Simulation summary

r2SCAN predicts that a (0001) slab of rhombohedral As2O8PbRa2 (R-3m, rhombohedral) has a surface energy per unit area of 0.4 J/m^2. r2SCAN gives a (1 0 2) slab of tetragonal RhSb16Si7Zn8 (I-4, tetragonal) a surface energy per unit area of 0.7 J/m^2. r2SCAN predicts that a (0 1 0) slab of orthorhombic CaGdZn4 (Imm2, orthorhombic) has a surface energy per unit area of 1.1 J/m^2. r²SCAN+rVV10 predicts that a (0 0 1) slab of γ-O5Ti3 has a surface energy per unit area of 1.6 J/m^2. r2SCAN predicts that the (105) surface of RuZn8Si7Sb16 (I-4) (remark: may be polar) has a surface energy per unit area of 0.6 J/m^2. r2SCAN gives a (1 0 0) slab of monoclinic ordered Cu2CdGe0.125Si0.875Se3S (Cm, monoclinic) (remark: may be polar) a surface energy per unit area of 0.5 J/m^2. r²SCAN+rVV10 gives a (1 0 0) slab of cubic BeHg3Se4 (P-43m, cubic) a surface energy per unit area of 0.3 J/m^2. r²SCAN+U+rVV10 predicts that a (0001) slab of rhombohedral BiTe3Tm (R-3m, rhombohedral) has a surface energy per unit area of 0.1 J/m^2.